First-principles data

r2SCAN meta-GGA run on silver tetracyanoborate (No. 215) finished: density = 1.95 g/cm³, energy above competing phases = 585 meV/atom, cohesive energy = 5.56 eV/atom [experiment: density = 1.964 g/cm³ (cubic, X-ray density)]